rev-vdW-DF2//r²SCAN+rVV10 gives the reaction O-H* + Si2Cl6 → O-Si(SiCl3)Cl2* + HCl (first ligand exchange; SiCl3 = trichlorosilyl) on a-InGaZnO4 with 6.9 OH/nm² (1.16 nm² surface cell) (remark: r2SCAN+rVV10 missed its lab check on barriers; a barrierless path may exist; a higher saddle may lie on the way; a lower path may exist; one patch of a glass that a learned potential made) a transition-state energy relative to the separated reactants of -0.41 eV and an energy barrier of the reverse surface reaction, from adsorbed products of 0.71 eV. PBE0-D3(BJ) on r²SCAN+rVV10 geometries gives the reaction As-Se + HF → As-F + H-Se of one molecule with one As-Se bond in glassy As2Se3 (local geometry of one site selected for a low transition state: As–Se 2.41 Å, As–Se–As 89°, 3 Se nearest neighbours at the attacked As, 2 As at the leaving Se) (remark: barely checked against measurements; a learned potential made the glass; probably about 0.2 eV too low, to judge by coupled cluster on molecules) a reaction barrier measured from the free molecule and the empty glass of 0.78 eV and a ΔE‡ relative to the molecule's lowest minimum beside the bond of 1.19 eV. ωB97M-V//r²SCAN+rVV10 gives the etch step (*N)2(*NH)Si(NH2) + HF(g) + MeOH(g) → (*N)2(*NH)SiF + CH3OH(g) + NH3(g) (HF replacing NH2, with MeOH as the proton's relay) on β-Si3N4(0001) with surface densities of 6.0 NH2/nm² and 6.0 NH/nm² (1.50 nm² surface cell) (remark: r2SCAN+rVV10 missed its lab check on barriers) a transition-state energy relative to the separated reactants of -0.28 eV and a transition-state energy relative to the adsorbed products of 1.50 eV. rev-vdW-DF2 on r²SCAN+rVV10 geometries gives the reaction Si-C + CH3OH → Si-OCH3 + H-C of one molecule with one Si-C bond in hydrogenated a-SiC containing 42 atom % H (Si40C44H60 supercell) (at one 1.88 Å bond chosen for a low-lying TS, where the attacked Si has 4 C neighbors and the leaving C has 4 Si, at 85°, 119° and 137° to the bond) (remark: barely checked against measurements; the glass is a bond-switching model; other bonds change too; probably about 0.2 eV too low, to judge by coupled cluster on molecules; the attacked bond doesn't fully break) a reaction barrier measured from the free molecule and the empty glass of 1.07 eV and a ΔE‡ relative to the molecule's lowest minimum beside the bond of 1.22 eV. HSE06-D3(BJ)//r²SCAN+rVV10 gives the reaction CH4(g) → CH3* + H* (dissociative adsorption; CH3 goes to the In rest atom and H to the In adatom) at an adatom and the nearest rest atom (bare In and bare In) on clean InN(0001)-2×2 with In adatoms (1.30 nm² cell) (remark: r2SCAN+rVV10 missed its lab check on barriers; the path was followed in a higher electronic state) a transition-state energy relative to the separated reactants of 1.45 eV. rev-vdW-DF2//r²SCAN+rVV10 predicts that the reaction O-Co(C5H5)* + MeOH → O-Co(OMe)* + CpH (co-reactant's ligand exchange; following O-H* + CoCp2 → O-Co(C5H5)* + CpH; the grafted Co is bonded to one O and one OH of the surface) on hydroxylated α-cristobalite SiO2(101) with 4.9 single silanols per nm² (1.63 nm² surface cell) (remark: r2SCAN+rVV10 missed its lab check on barriers; a spin crossing wasn't calculated; the reference surface isn't in its lowest form; the reference surface relaxed to a lower form) has a transition-state energy relative to the separated reactants of 0.17 eV and an energy barrier of the reverse surface reaction, from adsorbed products of 0.71 eV. r²SCAN on r²SCAN+rVV10 geometries predicts that the reaction Al-O + H2 → Al-H + H-O of one molecule with one Al-O bond in glassy HfAl2O5 (one representative bond, r = 1.79 Å, attacked atom Al (neighbors O ×4), leaving atom O (neighbors Al ×2, Hf ×2, angles to the bond 107°/109°/110°)) (remark: barely checked against measurements; a learned potential made the glass; other bonds change too; probably about 0.2 eV too low, to judge by coupled cluster on molecules; the search is unsure in glasses with a metal; the attacked bond doesn't fully break) has a reaction barrier measured from the free molecule and the empty glass of 2.84 eV and a ΔE‡ relative to the molecule's lowest minimum beside the bond of 1.09 eV. rev-vdW-DF2 on r²SCAN+rVV10 geometries predicts that the reaction Si-Si + NH3 → Si-NH2 + H-Si of one molecule with one Si-Si bond in Si40O70 model of amorphous SiOₓ with x = 1.75 (one typical bond, r = 2.31 Å, attacked Si with CN_O = 3 and CN_Si = 1, leaving Si with CN_O = 3 and CN_Si = 1, leaving-atom angles to the bond 104°/112°/113°) (remark: barely checked against measurements; the glass is a bond-switching model; other bonds change too; probably about 0.2 eV too low, to judge by coupled cluster on molecules) has a reaction barrier measured from the free molecule and the empty glass of 3.30 eV. rev-vdW-DF2 on r²SCAN+rVV10 geometries gives the reaction Si-CH3 + CH3OH → Si-OCH3 + CH4 of one molecule with one Si-CH3 bond in Si30C10O55H30 model of organosilicate glass (SiCOH) with a methyl-to-silicon ratio of 1:3 (representative 1.83 Å Si–C bond, attacked Si with O at 1.61, 1.62, 1.64 Å and C at 1.83 Å, leaving C bonded to 3 H and 1 Si, angles to the bond 110°, 111°, 112°) (remark: barely checked against measurements; the glass is a bond-switching model; probably about 0.2 eV too low, to judge by coupled cluster on molecules) a reaction barrier measured from the free molecule and the empty glass of 1.50 eV and a ΔE‡ relative to the molecule's lowest minimum beside the bond of 1.59 eV. PBE0-D3(BJ) on r²SCAN+rVV10 geometries gives the reaction Al-O + NH3 → Al-NH2 + H-O of one molecule with one Al-O bond in glassy LaAlO3 (mean value for 3 representative bonds) (remark: barely checked against measurements; a learned potential made the glass; probably about 0.2 eV too low, to judge by coupled cluster on molecules; the search is unsure in glasses with a metal; at some sites the attacked bond doesn't fully break; at some sites it includes a lasting rearrangement of the glass) a reaction barrier measured from the free molecule and the empty glass of 1.97 eV. r²SCAN+rVV10 predicts that the reaction Se-Se + H2S → Se-SH + H-Se of one molecule with one Se-Se bond in glassy GeSe2 (lowest value found among bonds of this type) (remark: barely checked against measurements; a learned potential made the glass; probably about 0.2 eV too low, to judge by coupled cluster on molecules; a higher saddle may lie on the way) has a reaction barrier measured from the free molecule and the empty glass of 0.72 eV. r²SCAN+rVV10 predicts that the etch step (*Si)(*SiH)2SiI + I(g) → (*SiH)2SiI2 + *Si• (I• breaking the Si-Si back bond) on Si(110) with one H bonded to every outermost Si atom (1.25 nm² surface cell) (remark: this method missed its lab check on barriers; semilocal DFT tends to lower or remove radicals' barriers; without the halogen atom's spin-orbit coupling) has a transition-state energy relative to the separated reactants of 0.21 eV. PBE0-D3(BJ) on r²SCAN+rVV10 geometries predicts that the reaction Si-O + H2 → Si-H + H-O of one molecule with one Si-O bond in borosilicate glass with an atomic ratio B:Si = 4:15 (modeled as Si30B8O72) (one typical bond, r = 1.63 Å, θ(Si–O–Si) = 124°, nearest neighbors of attacked Si: 4 O, of leaving O: 2 Si) (remark: barely checked against measurements; the glass is a bond-switching model; probably about 0.2 eV too low, to judge by coupled cluster on molecules) has a reaction barrier measured from the free molecule and the empty glass of 2.62 eV and a ΔE‡ relative to the molecule's lowest minimum beside the bond of 2.75 eV. PBE0-D3(BJ) on r²SCAN+rVV10 geometries predicts that the reaction Si-O + CH3OH → Si-OCH3 + H-O of one molecule with one Si-O bond in organosilicate glass (SiCOH) with one methyl group to each Si (modelled as Si22C22O33H66) (at one 1.63 Å bond picked for a low product, with the attacked Si bonded to 4 O, and the leaving O to 2 Si at an angle of 128° to the bond) (remark: barely checked against measurements; the glass is a bond-switching model; probably about 0.2 eV too low, to judge by coupled cluster on molecules) has a reaction barrier measured from the free molecule and the empty glass of 1.79 eV and a ΔE‡ relative to the molecule's lowest minimum beside the bond of 1.78 eV. HSE06-D3(BJ)//r²SCAN+rVV10 predicts that the ligand transfer F* + AlCl(CH3)2 → Cl* + AlF(CH3)2, which hands Cl to a top In atom (originally bonded to 3 O and 3 F) on F-covered bixbyite In2O3(111) with 3.4 F atoms per nm² (1.78 nm² surface cell) (remark: r2SCAN+rVV10 missed its lab check on barriers; a higher saddle may lie on the way; a lower path may exist; the saddle may be that of another motion) has a transition-state energy relative to the separated reactants of -1.12 eV and a transition-state energy relative to the adsorbed products of 1.87 eV. rev-vdW-DF2//r²SCAN+rVV10 predicts that the reaction (O)2Ti(NMe2)2* + H2O → (O)2Ti(NMe2)(OH)* + HNMe2 (co-reactant's ligand exchange; following O-H* + Ti(NMe2)4 → O-Ti(NMe2)3* + HNMe2 and then O-H* + O-Ti(NMe2)3* → (O)2Ti(NMe2)2* + HNMe2; the grafted Ti is bonded to two O of the surface) on hydroxylated TiO2 (anatase) (001), 4.7 terminal OH/nm^2 (1.28 nm² surface cell) (remark: r2SCAN+rVV10 missed its lab check on barriers; the starting fragment isn't quite the equation's) has a transition-state energy relative to the separated reactants of -0.10 eV, a reverse barrier (largest rise from a minimum to a saddle) of 0.97 eV and an overall barrier height, largest energy difference between any state and a later, higher one, counting desorption of 0.84 eV. r²SCAN on r²SCAN+rVV10 geometries predicts that the reaction Hf-O + H2S → Hf-SH + H-O of one molecule with one Hf-O bond in glassy HfSiO4 (for one 2.09 Å Hf–O bond chosen for its low-energy transition state, attacked Hf coordinated by 6 O, leaving O by 3 Hf, Hf–O–Hf angles 97° and 151° to that bond) (remark: barely checked against measurements; a learned potential made the glass; other bonds change too; probably about 0.2 eV too low, to judge by coupled cluster on molecules; the search is unsure in glasses with a metal; the attacked bond doesn't fully break) has a reaction barrier measured from the free molecule and the empty glass of 0.15 eV and a ΔE‡ relative to the molecule's lowest minimum beside the bond of 0.81 eV. rev-vdW-DF2//r²SCAN+rVV10 gives the reaction PH2C(CH3)3(g) → PHC(CH3)3* + H* (dissociative adsorption) at the two atoms of one dimer (bare As and bare As) on clean InAs(001)-β2(2×4) (the dimer is a top one, 2.96 nm² cell) (remark: r2SCAN+rVV10 missed its lab check on barriers) a transition-state energy relative to the separated reactants of 0.69 eV and a reverse activation barrier with an intermediate as starting state of 1.20 eV. PBE0-D3(BJ) on r²SCAN+rVV10 geometries predicts that the reaction Sn-O + NH3 → Sn-NH2 + H-O of one molecule with one Sn-O bond in glassy SnO2 (for one 2.05 Å Sn–O bond chosen for its low-energy transition state, attacked Sn coordinated by 5 O, leaving O by 3 Sn, Sn–O–Sn angles 106° and 126° to that bond) (remark: barely checked against measurements; a learned potential made the glass; other bonds change too; probably about 0.2 eV too low, to judge by coupled cluster on molecules; the search is unsure in glasses with a metal; the attacked bond doesn't fully break) has a reaction barrier measured from the free molecule and the empty glass of -0.03 eV. r²SCAN on r²SCAN+rVV10 geometries gives the reaction Sn-O + H2 → Sn-H + H-O of one molecule with one Sn-O bond in glassy ZnSnO3 (lowest value found among bonds of this type) (remark: barely checked against measurements; a learned potential made the glass; probably about 0.2 eV too low, to judge by coupled cluster on molecules; the search is unsure in glasses with a metal; reducing the cations instead may be far more favourable; the molecule may have easier ways to react; the attacked bond doesn't fully break; the energy may include a settling of the glass; a higher saddle may lie on the way) a reaction barrier measured from the free molecule and the empty glass of 1.27 eV. r²SCAN+rVV10 gives the reaction Ge-S + H2S → Ge-SH + H-S of one molecule with one Ge-S bond in glassy GeS2 (local geometry of one site selected for a low transition state: Ge–S 2.14 Å, Ge–S–Ge 100°, 3 S nearest neighbours at the attacked Ge, 2 Ge at the leaving S) (remark: barely checked against measurements; a learned potential made the glass; probably about 0.2 eV too low, to judge by coupled cluster on molecules; the attacked bond doesn't fully break) a reaction barrier measured from the free molecule and the empty glass of -0.24 eV and a ΔE‡ relative to the molecule's lowest minimum beside the bond of 0.88 eV. rev-vdW-DF2 on r²SCAN+rVV10 geometries predicts that the reaction La-O + NH3 → La-NH2 + H-O of one molecule with one La-O bond in glassy La2Si2O7 (at a representative 2.64 Å La–O bond, with the attacked La coordinated by 8 O, and the leaving O by 1 Si and 3 La at 94°, 98° and 113° to that bond) (remark: barely checked against measurements; a learned potential made the glass; other bonds change too; probably about 0.2 eV too low, to judge by coupled cluster on molecules; the search is unsure in glasses with a metal; the attacked bond doesn't fully break; a higher saddle may lie on the way) has a reaction barrier measured from the free molecule and the empty glass of 1.77 eV and a ΔE‡ relative to the molecule's lowest minimum beside the bond of 1.50 eV. rev-vdW-DF2 on r²SCAN+rVV10 geometries predicts that the reaction Si-N + CH3OH → Si-OCH3 + H-N of one molecule with one Si-N bond in a-SiOCN containing 11 at.% H (Si40O40N18C10H14 cell) (one site chosen for a low TS energy: bond length 1.72 Å, Si under attack bound to 1 O and 3 N, departing N bound to 1 H and 2 Si at 116° and 116° from the bond) (remark: barely checked against measurements; the glass is a bond-switching model; probably about 0.2 eV too low, to judge by coupled cluster on molecules; the attacked bond doesn't fully break) has a reaction barrier measured from the free molecule and the empty glass of 0.06 eV and a ΔE‡ relative to the molecule's lowest minimum beside the bond of 0.99 eV. r²SCAN+rVV10 predicts that the reaction Si-O + H2 → Si-H + H-O of one molecule with one Si-O bond in glassy Si4O5N2 (a single typical 1.62 Å bond between the attacked Si (bound to 3 O, 1 N) and the leaving O (bound to 2 Si, bond angle 124°)) (remark: barely checked against measurements; a learned potential made the glass; probably about 0.2 eV too low, to judge by coupled cluster on molecules; the attacked bond doesn't fully break) has a reaction barrier measured from the free molecule and the empty glass of 2.56 eV and a ΔE‡ relative to the molecule's lowest minimum beside the bond of 2.62 eV.